Simulation summary

When KVF6 in R-3 is calculated with DFT-HSE06, the computed minimum direct band gap is 5.07 eV.

We ran DFT-r2SCAN on TlTiTe<sub>2</sub> in P-3m1, #164 and found that its shear modulus is 19 GPa and its tensile modulus is 49 GPa.

When the (100) face of Tm<sub>2</sub>InSi<sub>2</sub> in P4/mbm, #127 is calculated with DFT-r2SCAN, the specific surface energy is 1.1 J/m^2.

We ran r2SCAN+rVV10 on the (0001) surface of CsSc2O2N in P-3m1 and found that its E<sub>vac</sub> − E<sub>F</sub> is 1.4 eV.

We ran DFT-r2SCAN on Rh in Fm-3m and found that its formation energy is 0.0 eV atom⁻¹.

We ran DFT-r2SCAN on L12 TiCo<sub>3</sub> in Pm-3m, #221 and found that its formation energy is -0.2 eV atom⁻¹.

When the (111) face of W<sub>2</sub>Re<sub>3</sub>O<sub>2</sub>N<sub>8</sub>H<sub>5</sub> in P1, #1 is calculated with r2SCAN+rVV10 (remark: may be polar), the specific surface energy is 2.2 J/m^2.

We ran optB86b-vdW on Sr<sub>3</sub>BeIn<sub>8</sub>I<sub>32</sub> in P1, #1 and found that its formation energy is -0.7 eV atom⁻¹.

When CaMg<sub>3</sub>O<sub>4</sub> in P6<sub>3</sub>/mmc, #194 is calculated with DFT-r2SCAN, the mean atomic volume is 10 Å³/atom.

When LaRuIrSi2 in P4/nmm is calculated with DFT-r2SCAN, the shear modulus is 52.7 GPa and the tensile modulus is 143 GPa.

We ran DFT-r2SCAN on Mo<sub>4</sub>PdAuN<sub>2</sub> in P-3m1, #164 and found that its total magnetic moment per atom is 0.0 μB/atom.

When the (0001) surface of Ta2GeC in P63/mmc is calculated with DFT-r2SCAN, the specific surface energy is 2.3 J/m^2.